Computed values

compound & space group & method & electron effective mass m* [m_0] \\
\hline
Al2ZnO4 spinel & - & DFT-r2SCAN & 0.38 \\
CrV3O9 & C2/c & r2SCAN+U & 2.20 \\
ZrAs2O7 & C2/c & DFT-r2SCAN & 0.88 \\
AcTlK2O4 & P2/m & DFT-r2SCAN & 0.36 \\
PuB2O6 & C2 & r2SCAN+rVV10 & 18.00 \\
AgV2O6 & C2/c & DFT-r2SCAN & 7.70 \\
wurtz-stannite ZnAg2SiS4 & - & DFT-r2SCAN & 0.24 \\
AgZn2BO4 & I-42m & DFT-r2SCAN & 0.31 \\
SnCuDy3Se7 & P6_3 & DFT-r2SCAN & 0.53 \\
Ga2Te5 & I4/m & r2SCAN+rVV10 & 0.22 \\
CaSeO4 & I4_1/amd & DFT-r2SCAN & 0.56 \\
MnZn2Te3 & P3m1 & r2SCAN+rVV10 & 1.30 \\
V2Na5N5 & C2/m & DFT-r2SCAN & 3.60 \\
Rb2VBrCl6 & C2 & r2SCAN+rVV10 & 16.00 \\
TiLu2O5 & Cmcm & DFT-r2SCAN & 5.40 \\
Sm3Si2O6Cl5 & C2/m & DFT-r2SCAN & 1.70 \\
AgSbF6 & P-31c & DFT-r2SCAN & 0.63 \\
CrFeCsCl6 & C2 & r2SCAN+U+rVV10 & 39.00 \\
C24H42Br2N2S2Si2 & P-1 & r2SCAN+rVV10 & 10.00 \\
Li2TiVO4 & P2/m & r2SCAN+U & 1.60 \\
Ca4GeN4 & P2_1/c & DFT-r2SCAN & 0.41 \\
Li4GdBiO6 & C2 & DFT-r2SCAN & 0.61 \\
AlPSe3 & C2/m & r2SCAN+rVV10 & 0.32 \\
K3ScCr2S6 & C2/m & DFT-r2SCAN & 2.50 \\